Computed values

At the DFT-r2SCAN level, an O atom (bonded to 1 In and 3 Ga; 3.35 Å from the defect) at an O vacancy (charge 0; the missing O was bonded to 1 In and 2 Ga; nearest metals Ga at 1.8 Å, In at 1.8 Å, Ga at 2.6 Å, Ga at 3.3 Å and Ga at 3.3 Å) in amorphous oxide with a metal composition of In:Ga:Zn = 1:4:1 (remark: not checked against measurements; a learned potential made the glass; with the core hole its sign may differ) shows an initial-state O 1s core-level binding energy shift relative to the O average in the defect-free film of 0.42 eV and a ΔE_B(O 1s, initial state) with respect to the same site in the defect-free cell of -0.08 eV.

At the DFT-HSE06 level, Os(Si) in 4H-SiC [P6₃mc, #186] (4H polytype, charge +1, spin 1/2, on the quasi-cubic site of Si, about Cs symmetry, nucleus: Os with 4 C at 1.95 to 1.98 Å, part of the defect and with the most spin) (remark: transition-metal guests' couplings missed their lab check; much of the isotropic part may be the PAW potential's error; the PAW potential made test molecules' isotropic parts too large; the orbital term is left out, and may be large; the isotropic part lacks core polarization; in a test radical the isotropic part was over 25% off the all-electron value) shows a smallest-magnitude principal value of the ¹⁸⁹Os hyperfine tensor of -116 MHz, a ¹⁸⁹Os A-tensor principal component (middle by magnitude) of -117 MHz and a principal ¹⁸⁹Os hyperfine coupling constant of largest magnitude of -313 MHz.

At the DFT-PBEsol level, the band of the N-C stretch of CH3 bonded to N (mixed with the N-C stretch of CH2 bonded to C and N; the higher in wavenumber of 2 such; one mode per cell) at the reacting site before the step O-H* + O-Hf(NEtMe)3* → (O)2Hf(NEtMe)2* + HNEtMe (earlier: Hf(NEtMe)4 binds at O-H and loses NEtMe as HNEtMe) on amorphous SiO₂ with 4.1 OH/nm² (1.5 nm² per periodic cell) (remark: not checked against measurements; one small patch, and a learned potential made the glass) shows an I_IR per cell (E ⊥ surface) of 1.6 km/mol.

At the r2SCAN+rVV10 with HSE06 band edges level, Ruᵢ in ordered Mg₀.₅Zn₀.₅Se [P4̄m2, #115] (atomically ordered alloy) (remark: a lower state may be missing; less sure for a partly filled d or f shell; the host's gap may be too narrow) shows a charge-state transition level (2+/+) referenced to the VBM of 1.20 eV, a charge-state transition level (2+/+) under the CBM of 1.74 eV, a charge-state transition level (+/0) referenced to the VBM of 1.89 eV and a charge-state transition level (+/0) under the CBM of 1.05 eV.